First-principles data

Experiment gives V (Im-3m) a bulk modulus of 162 GPa.
Q: What does vdW-DF-cx give for V [Im-3m]?
A: The compression modulus is 194 GPa.